First-principles data

| Formula | Symmetry | Case | Theory | Ionisation energy [eV] |
|---|---|---|---|---|
| Ba12Cl5F19 | P-62m, hexagonal | (11-20) surface plane, Cl2F-terminated, with 2 F beneath, from the bulk band edges | r2SCAN | 7.54 |